First-principles data

short-circuited Ir(111)/Hf₀.₅Zr₀.₅O₂(111)/Ir(111) capacitor with the film in the ferroelectric Pca2_1 phase, 6 cation planes thick, ordered alloy, fcc Ir strained to fit the film, abrupt single-domain model, polarization counted from cubic fluorite, polarized from bottom to top, with one O vacancy just above cation plane 1 from the bottom (by its place in the cubic fluorite), on a site that is fourfold in the bulk, one per 45 Å², neutral cell, planes counted from the interface that the polarization points away from by r2SCAN+rVV10 (remark: not checked against measurements) -> Bader charge averaged over the cations in cation plane 1 2.52 e, Bader charge averaged over the cations in cation plane 2 2.66 e, Bader charge averaged over the cations in cation plane 3 2.67 e, Bader charge averaged over the cations in cation plane 4 2.67 e, Bader charge averaged over the cations in cation plane 5 2.67 e, Bader charge averaged over the cations in cation plane 6 2.55 e
polar Pca2_1 Hf₀.₅Zr₀.₅O₂(001) slab between the Ta faces of two TaN(111) electrodes shorted together, 8 cation planes thick, ordered alloy, rock-salt TaN strained to fit the film, abrupt single-domain model, polarization counted from cubic fluorite, with 1 O removed for each outermost cation at its top interface, polarized away from the top interface, planes counted from the interface that the polarization points away from by r2SCAN+rVV10 (remark: not checked against measurements) -> Bader charge averaged over the cations in cation plane 1 2.06 e, Bader charge averaged over the cations in cation plane 2 2.67 e, Bader charge averaged over the cations in cation plane 3 2.67 e, Bader charge averaged over the cations in cation plane 4 2.67 e, Bader charge averaged over the cations in cation plane 5 2.67 e, Bader charge averaged over the cations in cation plane 6 2.67 e